Simulation summary

1. C (space group Fd-3m, No. 227), uniaxial strain ⊥ (100), zero transverse strain: r²SCAN ΔV/V_0 at 1.2% tensile strain 1.2 %, ΔV/V_0 at 3% tensile strain 3.0 %, ΔV/V_0 at 6% tensile strain 6.0 %, ΔV/V_0 at 9% tensile strain 9.0 %, ΔV/V_0 at 12% tensile strain 12.0 %, ΔV/V_0 at 15% tensile strain 15.0 %
2. the reaction CCCC* → CCC* + C* on Al/Ni-terminated NiAl(110): optB88-vdW//rev-vdW-DF2 (remark: not checked against measurements) reaction energy at infinite separation of the adsorbed species 0.03 eV